Computed values

According to PBEsol on HSE06 geometries, a substitutional Ag impurity at the Al site in AlN (charge +1, spin 3/2, about C3v symmetry, nucleus: N with 4 Al at 1.87 to 1.90 Å, 4.8 Å from the atom with the most spin, mean of 6 alike) has a ¹⁴N Fermi contact hyperfine constant of 0.59 MHz, a ¹⁴N anisotropic hyperfine constant b (A∥ = a + 2b) of 0.78 MHz, a ¹⁴N nuclear quadrupole coupling constant of -0.08 MHz and a spin density integrated over the atom's Voronoi cell of 0.043 electrons.